DFT results

Measurements on Ba3Sb2 (phase not stated) find a formation enthalpy of -733 kJ/mol.
Q: What does DFT-PBEsol give for trigonal tribarium diantimonide (Ba3Sb2) in #164?
A: The E_form is -1.05 eV atom⁻¹.